formula & space group & case & method & result \\
\hline
cubic Nb3P(211) slab & Pm-3n, No. 223 & - & r²SCAN & WF 3.6 eV \\
tetragonal Y2BC2(001) slab & I4/mmm, No. 139 & - & r²SCAN & WF 3.1 eV \\
Ba3ZrF10 & Cmcm & (110) surface & r²SCAN & surface formation energy 0.5 J/m² \\
hexagonal CsErO2 & P63/mmc, No. 194 & - & full matrix elements in PBEsol, on HSE06's bands & mobility of electrons from a full-matrix-element calculation 53 cm²/(V s) \\
ilmenite-type ZnTiO3 & - & - & r2SCAN with the gap of HSE06, with independent particles & highest principal refractive index n_max (λ → ∞) 2.24; single-oscillator energy E0 8.1 eV \\
tetragonal CuAl5Te8 & P-42m, No. 111 & - & r2SCAN+rVV10 & lattice contribution to the thermal conductivity along a at 300 K (Boltzmann transport, r2SCAN functional) 5.86 W m-1 K-1; b-axis lattice thermal conductivity at 300 K from the Boltzmann transport equation with r2SCAN 5.86 W m-1 K-1; phonon thermal conductivity along the c axis at 300 K from r2SCAN Boltzmann transport calculations 4.06 W m-1 K-1; MFP below which phonons contribute 50% of κ_lat at 300 K (r²SCAN, BTE) 78.4 nm; isotopically pure average lattice thermal conductivity at 300 K (r2SCAN, BTE) 5.41 W m-1 K-1; four-phonon scattering rate of heat-carrying phonons normalized to their total rate at 300 K (Boltzmann equation, r2SCAN functional) 10.4 % \\
tetragonal AgBe2GaTe4 & I-42m, No. 121 & - & HSE06+D3 & theoretical electronic band gap 1.7 eV \\
Sr2Al7Ge & P4mm & - & r²SCAN & net magnetic moment μ 0.0 Bohr magnetons per atom \\
Cr5O12 & Pbcn & - & r2SCAN+U & maximum local magnetic moment 2.33 μB; magnetisation μ0M 0.00 T; energy advantage of parallel spin alignment over the best alternative arrangement -12 meV per magnetic atom \\
monoclinic RhNbO4 & C2/m, No. 12 & - & r²SCAN & G-modulus 65 GPa; elastic modulus (E) 175 GPa \\
trigonal Mn4Ta2O9 & P-3c1, No. 165 & - & an independent-particle absorption spectrum (r2SCAN, shifted to HSE06's gap) & theoretical energy of the absorption threshold above the fundamental gap 0.06 eV; birefringence at 589 nm 0.096; RI at 589 nm 2.17 \\
NaPtGaO4 & Imma & - & r²SCAN & r2SCAN-calculated ε_inf 4.46 \\
orthorhombic Er2NiSn6(131) slab & Cmmm, No. 65 & NM calculation & r²SCAN & surface formation energy 0.9 J/m² \\
orthorhombic SrNiF4 & Cmc21, No. 36 & - & harmonic phonons (r2SCAN+U, with PBEsol+U's Born charges) & softest zone-centre optic mode frequency (r²SCAN+U, negative when imaginary) 60 cm⁻¹; ω_max(Γ) (r2SCAN+U, no LO-TO splitting) 508 cm⁻¹; r2SCAN+U frequency of the lowest cell-doubling zone-boundary phonon (imaginary modes listed as negative) -36 cm⁻¹; imaginary soft-mode frequency from r2SCAN with a Hubbard U correction (most negative value, 0 if none) -36 cm⁻¹; upper limit of the r²SCAN+U phonon spectrum 536 cm⁻¹ \\
CsCrO3F & Cc & - & r²SCAN & net magnetic moment μ 0.0 Bohr magnetons per atom \\
thoreaulite (SnTa2O6) & - & - & HSE & theoretical Eg^dir 3.14 eV; theoretical Eg (with SOC) 3.10 eV; mass per unit volume 8.18 g/cm^3; energy above the lowest-energy combination of other phases -17 meV per atom \\
Zn3Al2Te6 & R3 & - & HSEsol & net magnetic moment μ 0.0 Bohr magnetons per atom \\
tetragonal Cr5B3(213) slab & I4/mcm, No. 140 & NM calculation & r²SCAN & surface formation energy 3.4 J/m² \\
orthorhombic Ca2SiSe4 & Pnma, No. 62 & - & perturbation theory (r2SCAN) & ε∞ (AMSET input) 4.7 \\
KLi2P & Pmmn & (101) surface & r²SCAN & surface formation energy 0.5 J/m² \\
rhombohedral Ra2CuO2Cl & R-3m, No. 166 & - & r2SCAN+U+rVV10 & atomic volume 27 Å³/atom \\
alpha-MgPd3 & I4/mmm & - & anisotropic Eliashberg theory in r2SCAN & Tc (anisotropic Eliashberg, r2SCAN) 0.1 K \\
Li3Ni4TiO8 & C2/m & - & r²SCAN & mass per unit volume 5.12 g/cm^3; energy above the lowest-energy combination of other phases 23 meV per atom; energy of cohesion 5.05 eV atom⁻¹; density of states at the Fermi level 0.22 per eV per atom \\
Ho6WO12 & R-3 & - & r2SCAN+rVV10 & ΔHf -3.7 eV atom⁻¹ \\